HSE06 on r2SCAN geometries gives an In atom (with a share of the trapped electrons; neighbours O at 2.15, 2.22 and 2.33 Å; nearest metal Zn at 3.01 Å; 2.03 Å from the defect) at an O vacancy with one H 4.0 Å away (charge -1; as H on metal; the missing O was bonded to 2 In and 1 Ga; the metals nearest to the vacant site are Zn at 1.7 Å, In at 2.0 Å, In at 2.5 Å, Zn at 3.0 Å and Ga at 3.5 Å) in a-InGaZnO4 cooled at a rate of 270 × 10¹² K/s (remark: such values missed their lab check, which had only other elements; a learned potential made the glass; it may ionize in a larger cell; metals trap two of the electrons, and in HSE06 such forms are almost never as stable as charge +1) a ¹¹⁵In C_Q of 251 MHz and an EFG asymmetry parameter η of 0.75. HSE06-D3(BJ)//r2SCAN+rVV10 gives the etch reaction LaCl3(s) + 2 HNMe2(g) → LaCl(NMe2)2(g) + 2 HCl(g) of LaCl3 bulk (P63/m) (remark: only r2SCAN+rVV10 has a lab check's verdict) an overall ΔE per removed atom of 6.38 eV. r2SCAN on HSE06 geometries predicts that a complex of chlorine substituting for oxygen and gallium substituting for zirconium in monoclinic zirconia (charge +1, spin 1/2, on the O site with 3 Zr at a mean 2.09 Å, about C1 symmetry, nucleus: Zr with 7 O at 2.06 to 2.37 Å, 2.11 Å from the atom with the most spin) (remark: this charge is never the stable one) has a quadrupolar coupling constant of ⁹¹Zr of -33.4 MHz and a net spin within the atom's Voronoi cell of -0.007 electrons. HISS predicts that a complex of calcium substituting for gallium and cadmium substituting for gallium in gallium nitride (GaN) (total spin moment of 1 μB in the +1 charge state and 0 μB in the 0 charge state) (remark: the spin is unsure; may be a broken-symmetry spin state; such values missed their lab check) has an energy released on relaxing charge state +1 from the equilibrium geometry of charge state 0 to its own of 0.47 eV, a Huang–Rhys factor S for relaxation in charge state +1 from the geometry of charge state 0 of 12, an effective vibrational energy ħΩ of the charge +1 state along the +1/0 configuration coordinate of 32 meV, an energy released on relaxing charge state 0 from the equilibrium geometry of charge state +1 to its own of 0.63 eV, a Huang–Rhys factor S for relaxation in charge state 0 from the geometry of charge state +1 of 14 and an effective vibrational energy ħΩ of the charge 0 state along the +1/0 configuration coordinate of 38 meV. r²SCAN gives the Ru_Al substitutional defect at the coincidence interface between NiAl(110) and O-terminated SiO2(0001) (α-quartz) (interfacial solute density of one atom per 1.74 nm², 15:8 surface cells in coincidence at 30°, SiO2 side strained by 2.9% and 0.8%) (remark: not checked against measurements; an idealized interface, with no sites tried inside the SiO2; the partner has distorted) an E_seg at the most stable segregation site, relative to a substitutional site in bulk NiAl (negative if bound) of -0.28 eV. ωB97X-D3(BJ) predicts that the product-side complex on the gas-phase ligand-exchange pathway from Pt(CH2CHCH2)2 + Si2H6 to PtH(CH2CHCH2) + CH2CHCH2SiH2SiH3 (singlet spin state) has a Pt–C distance (bond broken in the reaction) of 3.48 angstrom, a Mayer bond order for the platinum–carbon bond that undergoes cleavage in the reaction of 0.00, a Si–H distance (bond broken in the reaction) of 1.97 angstrom, a Mayer bond order for the silicon–hydrogen bond that undergoes cleavage in the reaction of 0.27, a Pt–H separation for the bond created by the reaction of 1.61 angstrom and a platinum-hydrogen bond order from Mayer analysis for the bond that the reaction forms of 0.63. r²SCAN gives an O atom (neighbours Ga at 1.82 Å (which has 3 O), Ga at 1.87 Å (4 O), In at 2.38 Å (5 O); 2.36 Å from the defect) at an O vacancy holding one H (charge +1; as H on metal; the missing O was bonded to 1 In and 2 Ga; nearest metals Ga at 1.9 Å, In at 2.1 Å, Ga at 2.4 Å, Zn at 2.8 Å and In at 3.6 Å) in amorphous 1:2:1 indium-gallium-zinc oxide (remark: not checked against measurements; a learned potential made the glass; without the cell's charged background, about 0.2 eV higher per unit of positive charge; with the core hole its sign may differ) an initial-state oxygen 1s core-electron binding energy minus its mean value in the film without defects of 0.85 eV and an initial-state ΔBE(O 1s) vs. the same atom without the defect of 0.77 eV. rev-vdW-DF2 gives the band of the rock of CH3 bonded to Al (mixed with the antisymmetric Al-O stretch of O bonded to three Al; bend of OH bonded to two Al; the highest in wavenumber of 3 such; one mode per cell) at the reacting site after the step O-SiMe3* + Al2Me6 → O-Al2Me5* + SiMe4 (earlier: SiMe3(NMe2) binds at O-H and loses NMe2 as HNMe2) on (0001)-oriented α-Al2O3 with a hydroxylated surface (15.3 bridging OH sites/nm²) (in-plane cell area of 1.4 nm²) (remark: such values missed their lab check in r2SCAN+rVV10; the product may have lower forms) a ν̃_harm of 788 cm^-1.